First-principles data

PdCoNbSi2 [I-4m2] / HSE12 / theoretical band gap Eg: 0.00 eV
BaB2GeO6 [R-3], -0.75% uniaxial strain along [0001] / r2SCAN / wavenumber of the lowest-lying optical phonon at the Brillouin zone centre (negative if imaginary): 107.4 cm-1 / average high-frequency dielectric constant: 3.102 / n∞ (orientational average): 1.761 / ne − no: -0.095